With HISS, we obtain for the fluorine-on-oxygen substitutional defect in InGaZnO4 (amorphous) (original O-site coordination: Ga, Zn and In at 1.82, 2.01 and 2.11 Å, respectively) (remark: a learned potential made the glass; not checked against measurements; one site in one model; includes a lasting rearrangement of the glass) a Fermi level, counted upwards from the conduction band minimum, at which the ion takes two electrons and parts into a neutral O vacancy and a distant ion (charge +1) of 0.00 eV.